orthorhombic InAl$_{2}$As$_{3}$ (space group Cmc2$_{1}$), (100) face, 12.3 Å thin film / r²SCAN+SOC (remark: doubtful: it includes the strain energy of another functional's geometry) / γ$_{surf}$: 0.73 J/m^2
tetragonal Cr$_{3}$MnGa$_{2}$ (space group P4mm), Al substituting for Ga (Al$_{Ga}$) (next to 6 Cr, 4 Ga and 4 Mn), substituted fraction x = 1/8 / PET-MAD-S 1.6 (machine-learned potential) / energy of substitution: -0.40 eV
trigonal diindium sulfide (space group P31m), (10$\bar{1}$0) face, 17.1 Å thin film / GGA-PBEsol (remark: doubtful) / vacuum work function: 4.08 eV
tetragonal SrCoZnP (space group P4/nmm), neutral vacancy on the P sublattice (V$_{P}$), 32-atom supercell / r²SCAN / mean outward displacement of first-shell atoms from the defect site: 0.103 Å / largest displacement of a host atom: 0.105 Å
InAl5P4Sb2 (space group P3m1), neutral Al vacancy (site 1 of 5), 48-atom cell / r²SCAN+SOC / DOS within ~0.4 eV of E$_{F}$: 0.175 states/eV per atom
WReS4 (space group Cm) / r²SCAN+D3(BJ) / E$_{f}$: -0.69 eV atom⁻¹
tetragonal CdHg$_{4}$Se$_{2}$Te$_{3}$ (space group I$\bar{4}$m2) / r²SCAN+D4 (remark: doubtful: it includes the strain energy of another functional's geometry) / E$_{f}$: -0.26 eV atom⁻¹
trigonal Fe$_{2}$Ni$_{7}$ (space group P$\bar{3}$1m), (0001) face, 6.0 Å thin film / HSE (remark: doubtful: the cells may be in different spin or electronic states, so their differences needn't come from the stated change) / total magnetic moment per atom: 1.41 μB/atom